- Si-I, Au–Sb defect pair (Au_Si–Sb_Si), charge -1, spin 1/2, about Cs symmetry, nucleus: Sb with 3 Si at 2.53 Å and 1 Au at 2.64 Å, part of the defect, 2.64 Å from the atom with the most spin: DD-PBE0 on HSE06 geometries (remark: the isotropic part lacks core polarization) isotropic HFCC a_iso of antimony-121 -78.3 MHz, b(¹²¹Sb) (hyperfine convention A∥ = a + 2b) -1.54 MHz